Simulation summary

F adatom on Mo(100) | RPBE (remark: the same calculation in r2SCAN+rVV10 missed its lab check on barriers; the search for paths was incomplete) | adatom migration barrier for hopping in the most favourable direction: 0.053 eV
amorphous In-Ga-Zn oxide (In:Ga:Zn = 2:3:1), O atom (neighbours Ga at 1.98 Å (which has 4 O), In at 2.16 Å (6 O), In at 2.33 Å (5 O), In at 2.56 Å (6 O); 2.78 Å from the defect) at interstitial H (charge -1; as H on metal; nearest metals Ga at 1.7 Å, In at 2.2 Å, Ga at 2.8 Å, Zn at 2.9 Å and In at 3.0 Å) | HSE06 ΔSCF on r2SCAN geometries (remark: not checked against measurements; a learned potential made the glass; usually not the lowest form at this charge; includes a lasting rearrangement of the glass; without the cell's charged background, about 0.2 eV higher per unit of positive charge) | ΔBE(O 1s) relative to the O mean in the defect-free film: -0.37 eV
hydroxylated wurtzite ZnO(0001) with a bridging OH density of 5.6 × 10¹⁴ cm⁻², O atom (in C2H5O; bonded to C, and to 3 Zn of the surface) of the adsorbed product of the step OH* + EtOH → OEt* + H2O, adsorbed at an areal density of 0.92/nm² | HSE06 ΔSCF on r2SCAN+rVV10 geometries (remark: the slab has an unscreened polarization field; the slab's own field lowers the top's lines by roughly 0.2 eV against the substrate's; the product may have lower forms) | O 1s BE (vs. E_vac of the adsorbate-free surface, one-point calibration to experiment): 534.21 eV | oxygen 1s core-electron binding energy shift (ΔCEBE) from the same level in the substrate: 1.09 eV
monoclinic hafnium oxide (space group P21/c), Ta–N defect pair (Ta_Hf–N_O), O site in a shell of 4 Hf, mean radius 2.20 Å, charge states 0 and -1 with net moments of 0 μB and 1 μB respectively | HISS (remark: this method missed its lab check) | charge-state transition level (0/−) referenced to the VBM: 5.60 eV | charge-state transition level (0/−) under the CBM: 0.97 eV
4-atom Re cluster on the bare GaAs(110) surface | r2SCAN+rVV10 (remark: this method missed its lab check; reactions weren't searched for, so a lower one may exist) | energy of a surface-bond-breaking form relative to the ground-state intact form: -2.29 eV
reaction Ru(CH3)Cp(CO)2* → Ru(CH2)Cp(CO)2* + H* on Ru(0001) precovered with 10.1 O per nm², surface cell area 1.59 nm² | r2SCAN+rVV10//rev-vdW-DF2 (remark: the same calculation in rev-vdW-DF2 missed its lab check on clean surfaces' barriers) | transition-state energy relative to the adsorbed reactant: 1.84 eV
zinc blende ZnO doped with 25% Mn on the cation sites, σ = 0, single SQS configuration, Zn36Mn12O48 | DFT-PBEsol (remark: not checked against measurements; an electronic state is unsure; a structure has almost no gap, so the k-mesh may be too coarse) | energy difference from the wurtzite phase, E − E_wurtzite: 10.0 meV per formula unit
wurtzite AlN (space group P63mc), Y on Al's site next to Y on Al's site, charge -1, spin 1/2, about Cs symmetry, nucleus: N with 4 Al at 1.87 to 1.94 Å, 3.64 Å from the atom with the most spin | hybrid DFT (HSE06) | ¹⁴N Fermi contact hyperfine constant: 21.5 MHz | ¹⁴N anisotropic hyperfine constant b (A∥ = a + 2b): 1.02 MHz | site spin magnetisation (Voronoi-cell integration): 0.045 electrons | atomic s spin population ρs (PAW sphere): 0.007 electrons | site-projected net spin of p character (PAW sphere): 0.012 electrons
cubic gallium phosphide, H–Si defect pair (H_i–Si_Ga), charge 0, atom: Si with 1 H at 1.54 Å and 4 P at 2.28 to 2.61 Å, part of the defect | HSE06 ΔSCF on r2SCAN geometries (remark: such values missed their lab check; one k-point can split like atoms by about 0.3 eV; the frozen core may make Si's shifts 10 to 20% too large) | Si 2p core-level shift with respect to Si_Ga in the +1 charge state: -0.83 eV
an extra Bi atom in hydrogenated amorphous silicon nitride (SiN:H) with 20% H, mean over cells' lowest sites | PBEsol on r2SCAN geometries (remark: not checked against measurements; the glass is a bond-switching model; this method may prefer other sites; the guest binds to a flaw of the glass in some cells) | charge-state transition level (+/0) referenced to the VBM: 1.65 eV
amorphous ternary oxide containing gallium and zinc in a mole ratio of 1 to 5, O atom (bonded to 1 Ga and 3 Zn; 2.99 Å from the defect) at an O vacancy (charge +2; the missing O was bonded to 1 Ga and 2 Zn; nearest metals Zn at 2.2 Å, Zn at 2.3 Å, Ga at 2.7 Å, Ga at 3.1 Å and Zn at 3.3 Å) | HSE06 on r2SCAN geometries (remark: such values missed their lab check; a learned potential made the glass; includes a lasting rearrangement of the glass; the sign means little, as η is near 1) | ¹⁷O QCC (C_Q): 3.34 MHz
α-Al2O3 (0001) (hydroxylated, bridging OH: 15.3 nm⁻²), Al atom (in C4H10AlO4; bonded to 2 O, and to 3 O of the surface) of the adsorbed product of the step O-AlMe(OiPr)* + O3 → O-Al(OiPr)(OOOMe)* (earlier: AlMe2(OiPr) monomer binds at O-H and loses Me as CH4), adsorbed at an areal density of 0.73/nm² | HSE06 ΔSCF on r2SCAN+rVV10 geometries (remark: its lab check passed, but had no case like this; the product may have lower forms) | aluminum 2p3/2 core-electron binding energy shift (ΔCEBE) from the same level in the substrate: 0.39 eV